amorphous In-Ga oxide (In:Ga = 1:1), In atom (bonded to 5 O at 2.03 to 2.21 Å), defect-free, quenched sample 1; HSE06 on r²SCAN geometries (remark: such values missed their lab check, which had only other elements; a learned potential made the glass); ¹¹⁵In quadrupolar coupling constant C_Q 276 MHz
interstitial H in amorphous In-Zn oxide (In:Zn = 1:1); HSE06 (relaxed in HSE06) (remark: a learned potential made the glass; probably too shallow; leaves out levels buried in the valence band; some of its traps are shallow in r2SCAN, and may ionise in a larger cell); site-to-site spread (SD) of the occupied H Kohn-Sham eigenvalue, charge state -1 0.18 eV
CrB-type VB; rev-vdW-DF2; phonon cutoff frequency ν_max, excluding LO–TO splitting 806 cm^-1; phonon zero-point energy 0.087 eV per atom; phonon entropy at 298 K per mole of formula units 23.7 J/(mol K)
dimer-reconstructed Si(100)-(2×1) surface with each dimer atom capped by one H, etch step Cl2(g) → Cl (on a further Si) + Cl (on the site's own Si and its neighbour Si), with the surface's Si-Si parted (the first reaction of Cl2 near the Si-H end group's bond of (*Si)2(*SiH)SiH), 1.18 nm² surface cell; rev-vdW-DF2//r²SCAN+rVV10 (remark: r2SCAN+rVV10 missed its lab check on barriers; another bond may react more easily); activation energy Ea, referenced to the adsorbed state 0.27 eV; energy of the transition state relative to the isolated reactants -0.02 eV; energy barrier for the back reaction 1.52 eV; Ea,overall (largest rise from any state to a later one) 0.27 eV
first intermediate in the aqueous cleavage of the Ge-Ge bond of GeH(OH)2-GeH3 (a cluster model of germanium) by F⁻, 3 further explicit waters, etchant at 1 mol/L, associative path; at this point: adduct; B3LYP-D4/C-PCM; germanium–germanium separation along the bond to the leaving group 2.432 angstrom; new-bond length d(Ge–F) 2.086 angstrom; angle between the newly bound group and the leaving group at the reaction center 87 deg
Zn substituting for one Pd atom at a depth of 2.3 Å in Pd(111); rev-vdW-DF2 (remark: this method missed its lab check on pure metals); E_sub (Zn replacing Pd, solid Zn and Pd as references) -1.57 eV; E_seg (vs. equivalent site 4.5 Å deep, negative when this site is preferred) -0.10 eV
amorphous indium-zinc oxide (1:3 In:Zn), Zn atom (bonded to 5 O; 2.59 Å from the defect) at interstitial H (charge +1; as a hydroxyl; nearest metals Zn at 2.5 Å, In at 2.6 Å, Zn at 2.6 Å, Zn at 2.6 Å and Zn at 2.6 Å); HSE06 on r²SCAN geometries (remark: such values missed their lab check; a learned potential made the glass); C_Q (e²qQ/h) of ⁶⁷Zn 12.1 MHz
SrTiO3–BaTiO3 perovskite superlattice with (110) orientation, 1 and 3 cation planes in turn, stress-free, space group Pm, pseudocubic axes a ≤ b; PBEsol on r²SCAN+rVV10 geometries (remark: this method missed its lab check); high-frequency dielectric constant along a 5.99; ε∞ along b 5.99; electronic (ion-clamped) permittivity along c 6.09
Mo(NH2)I3* dissociation to Mo(NH)I3* and H* on the Mo/N termination of β-Mo2N(001); harmonic transition-state theory on rev-vdW-DF2 (remark: this method missed its lab check on barriers; the program warned about an electronic state; close to its periodic image, so may depend on the cell's size); log10 of the forward rate coefficient in s⁻¹ at 200 °C 0.1; log10 of the forward rate coefficient in s⁻¹ at 300 °C 2.5; log10 of the forward rate coefficient in s⁻¹ at 400 °C 4.2
Cl atom transfer from adsorbed Al(C2H5)3Cl to the Al-terminated θ-CuAl2(001) surface, leaving Al(C2H5)3*; harmonic transition-state theory on optB88-vdW//rev-vdW-DF2 (remark: the same calculation in rev-vdW-DF2 missed its lab check on barriers; the saddle is mainly another motion than the bond's breaking); log10 of the forward rate coefficient in s⁻¹ at 200 °C 7.6; log10 of the forward rate coefficient in s⁻¹ at 300 °C 8.4; log10 of the forward rate coefficient in s⁻¹ at 400 °C 9.0; lg(k_rev/s⁻¹) at 300 °C, site-normalised, unit coverages 8.0
P42/nmc-phase ZrO2 whose cation sites are 3.12% Ba and whose O sites are 1.56% vacant, the vacancies compensating the dopant, epitaxial constraint: polar phase (001), biaxial strain -1%, orientation of lowest energy for this phase, 1 SQS, Zr31BaO63; DFT-LDA (remark: the same calculation in r2SCAN+rVV10 missed its lab check); total energy relative to the ferroelectric orthorhombic (Pca2_1) film 16.1 meV per formula unit
o-HfO2 (#29), Ta_{Hf}, spin-polarized, total moment 2 μB at charge state -1 and 1 μB at charge state -2; HISS (remark: one charge is never the lowest (negative U)); configuration coordinate displacement ΔQ for the -1/-2 transition 8.72 amu^½ Å; ΔR_max between charge states -1 and -2 0.57 angstrom
CH3CCH(ads) on Al3Sc(111) with Al/Sc termination; detailed balance with unit sticking on rev-vdW-DF2 (remark: this method missed its lab check on binding energies); log10 of the desorption rate constant in s⁻¹ at 200 °C -5.9; log10 of the desorption rate constant in s⁻¹ at 300 °C -1.9; log10 of the desorption rate constant in s⁻¹ at 400 °C 0.8
otherwise clean Si(001)-(2×1) with all first-layer atoms being Ge, reaction SiHCl* → Si* + HCl(g) (elimination from an adsorbed fragment; the group's Cl leaves with one of its own H atoms) bridging neighbouring atoms of two dimers in one row (Ge and Ge), 2.36 nm² surface cell; r²SCAN+rVV10 (remark: not checked against measurements; a lower path may exist; the products lie above the transition state; the saddle covers only part of the step); E_act, measured from the start of the reaction coordinate 1.05 eV; effective energy barrier including the desorption step (largest climb from any state to any later state) 1.94 eV
HCHO* → HCO* + H* step on ruthenium/silicon-terminated CsCl-type RuSi(110); rev-vdW-DF2; C-H bond length in the transition state (breaking bond) 1.63 angstrom; transition-state imaginary-mode wavenumber with immobile slab atoms, sign dropped 615 cm^-1; net Bader charge of the adsorbate at the transition state -1.01 e; zero-point energy contribution to the forward activation barrier -0.14 eV
decomposition step of surface-bound cyclic C(CH2CH3)(O)CHCHCHCH to cyclic C(CH2CH3)(O)CHCCHCH plus adsorbed H on Rh(211); harmonic transition-state theory on RPBE//rev-vdW-DF2; log10 of the forward rate coefficient in s⁻¹ at 200 °C 2.0; log10 of the forward rate coefficient in s⁻¹ at 300 °C 4.0; log10 of the forward rate coefficient in s⁻¹ at 400 °C 5.4; lg(k_rev/s⁻¹) at 300 °C, site-normalised, unit coverages 8.3
W(110) (clean surface), trichloro(cyclopentadienyl)hafnium adsorbed on a full inhibitor layer of aniline (bound by aniline → C6H6N* + ½ H2; 2.0 per nm²), 10 Pa gas pressure, 1.48 nm² cell; transition-state theory on r²SCAN+rVV10 (remark: not checked against measurements; the adsorbed precursor has a lower state, perhaps behind a barrier; with estimated vibrations); log10 θ_mol,eq (fractional, non-reactive) at 250 °C -4.9
ZnPd5Se (#123), geometry optimized at the r²SCAN level; HSE06 hybrid DFT; average Fermi velocity 6.43 ×10⁵ m/s
monoclinic Ga2O3, N_{i}, total magnetic moment 1 μB for q = 0 and 0 μB for q = -1, metastable configuration at q = -1; HISS + one-dimensional multiphonon theory with HSE06 coupling (remark: such values missed their lab check badly, and real capture can be far faster); electron capture cross-section σn at 300 K via direct multiphonon emission, defect charge q = 0 before capture 1.5e-16 cm²
aqueous cleavage of the Si-H bond of Si(SiH3)(PH2)(OH)-H (a cluster model of silicon with phosphorus) by HF, extra explicit waters: 3, etchant: 1 M, mechanism: associative; r²SCAN-D4/SMD//B3LYP-D4 (remark: this method missed its lab check; the change with temperature is unreliable); log10 of the reaction rate per bond in 1/s from the Eyring equation at 80 °C with 1 M etchant 4.4
quartz (SiO2) (#154), Li_{i}-V_{Si} pair, charge -2, spin 1/2, about C1 symmetry, nucleus: Si with 4 O at 1.60 to 1.64 Å, 1.6 Å from the atom with the most spin; r²SCAN on HSE06 geometries (remark: HSE06, which gave the structure, may spread the hole too far); local spin population from Voronoi analysis 0.002 electrons
monoclinic (P21/c) Hf0.5Zr0.5O2 with Ti on 6.25% of the cation sites, stress-free, one quasi-random Hf15Zr15Ti2O64 cell; HSE06 hybrid DFT (remark: not checked against measurements); mean optical dielectric constant 4.47
monoclinic (P21/c) ZrO2 with La on 12.5% of the cation sites and compensating vacancies on 3.12% of the O sites, with the dopants clustered on neighbouring sites, fully relaxed Zr28La4O62 supercell; HSE06 on r²SCAN+rVV10 geometries (remark: not checked against measurements; the polar phase is strongly distorted; a more distorted form of the stress-free monoclinic phase is lower); energy of the highest filled state with respect to the polar Pca2_1 phase's, with the anions as the alignment reference 0.05 eV; conduction-band offset relative to the polar Pca21 phase (anion-aligned) 0.27 eV
interstitial H atom in the vicinity of the a-SiO2/a-InGaZnO4 interface, depth of 5.7 Å in amorphous SiO2 from interface 1, 1 O neighbor(s) in charge state +1, 1 Si neighbor(s) in charge state -1; HISS (remark: one site in one model; one charge is only metastable; its depth differs with its charge; the same calculation in HSE06 missed its lab check); defect level (+1/0) above EV of a-InGaZnO4 5.26 eV
4H-polytype SiC(11-20) otherwise covered by H, reaction SiH4(g) → SiH3* + H* (dissociative adsorption; SiH3 goes to the C atom and H to the Si atom) at two bonded surface atoms (bare Si and bare C), 1.07 nm² surface cell; r²SCAN+rVV10; Si-C bond length of the newly formed bond in the product 1.91 angstrom; H-Si bond length of the newly formed bond in the product 1.49 angstrom
bare Mo(110) slab, F atom (bonded to 3 Mo of the surface) of the adsorbed product of the step WF6 → WF5* + F*, surface concentration Γ = 0.89 nm⁻²; PBEsol ΔSCF on r²SCAN+rVV10 geometries (remark: its lab check passed, but had no case like this; the product may have lower forms); F 1s binding energy (referenced to the Fermi level, calibrated to one measured line) 684.74 eV
In-Ga-Zn oxide (amorphous, 3:1:2 metal atomic ratio), In atom (bonded to 5 O; 2.92 Å from the defect) at an O vacancy (charge 0; the missing O was bonded to 3 In and 1 Zn; nearest metals Zn at 1.6 Å, In at 1.9 Å, In at 2.5 Å, In at 2.9 Å and In at 3.1 Å); r2SCAN meta-GGA (remark: not checked against measurements; a learned potential made the glass; it may ionize in a larger cell; with the core hole its sign may differ); In 1s binding energy shift without final-state effects, relative to the In average in the defect-free film 0.28 eV; ΔEB(In 1s, initial state) with respect to the same site in the defect-free cell -0.04 eV
RhNiP (#129), geometry optimized at the r²SCAN level; LAK + Boltzmann transport with a constant relaxation time (remark: the same calculation in r2SCAN missed its lab check on Hall coefficients for a constant mean free path; a component's sign depends on the scattering that is assumed); ordinary RH (B ∥ a, B → 0, 295 K) -1.99 ×10⁻¹⁰ m³/C; ordinary Hall coefficient R0 in the low-field limit (T = 295 K, H ∥ c, negative for electrons) 5.01 ×10⁻¹⁰ m³/C; ordinary RH at 295 K (low-field limit, directional average, negative if electron-like) 0.344 ×10⁻¹⁰ m³/C
alpha-Al2O3 (R-3c), C on O's site, charge +1, spin 1/2, about C1 symmetry, nucleus: Al with 5 O at 1.85 to 2.00 Å and 1 C at 2.06 Å, 2.06 Å from the atom with the most spin; r²SCAN on HSE06 geometries (remark: this charge is never the stable one); ²⁷Al nuclear quadrupole coupling constant (NQCC) -4.06 MHz; local spin population from Voronoi analysis 0.033 electrons
hydroxylated m-ZrO2 (-111) surface, bridging OH density 4.5 nm⁻², etch step *Zr + *OH + HBr(g) → *Zr-Br + H2O(g) (HBr turning OH into H2O), 1.33 nm² surface cell; rev-vdW-DF2//r²SCAN+rVV10 (remark: not checked against measurements); energy change of reaction, separated reactants to products after desorption -0.66 eV
amorphous TiO2 with 4.1 OH/nm², H2O adsorbed on a full inhibitor layer of butanethiol (bound by BuSH + OH* → C4H9S* + H2O; 2.7 per nm²), 1.46 nm² supercell; transition-state theory on ωB97M-V//r²SCAN+rVV10 (remark: r2SCAN+rVV10 missed its lab check on layers' densities and losses; one patch of a glass that a learned potential made); Arrhenius desorption activation energy of the intact molecule at 250 °C 0.71 eV; 150 °C rate constant for desorption as the intact molecule, as log10(k/s⁻¹) 7.4; 250 °C rate constant for desorption as the intact molecule, as log10(k/s⁻¹) 9.0; 350 °C rate constant for desorption as the intact molecule, as log10(k/s⁻¹) 10.1; 450 °C rate constant for desorption as the intact molecule, as log10(k/s⁻¹) 10.9
bare (100) face of TiN, trichloro(propyl)silane adsorbed, 10 Pa gas pressure, 1.16 nm² cell; transition-state theory on r²SCAN+rVV10 (remark: not checked against measurements); log10 θ_mol,eq (fractional, non-reactive) at 250 °C 0.0